First-principles data

r2SCAN+rVV10 predicts that a short-circuited Ru(0001)/Hf0.5Zr0.5O2(111)/Ru(0001) capacitor with a polar Pca2_1 film (6 cation planes thick, ordered alloy, hcp Ru strained to fit the film, abrupt single-domain model, polarization counted from cubic fluorite, with 1/2 O added for each outermost cation at its top interface, polarized toward the top interface, at the interface that the polarization points away from) (remark: not checked against measurements) has a number of contacts from film O to electrode Ru, normalized by interface area of 11.0 per nm², a min. contact length (film O to electrode Ru) of 1.98 Å, an interatomic distance averaged over O(film)···Ru(electrode) contacts of 2.17 Å, a number of contacts from film Zr to electrode Ru, normalized by interface area of 17.7 per nm², a min. contact length (film Zr to electrode Ru) of 2.97 Å and an interatomic distance averaged over Zr(film)···Ru(electrode) contacts of 3.46 Å.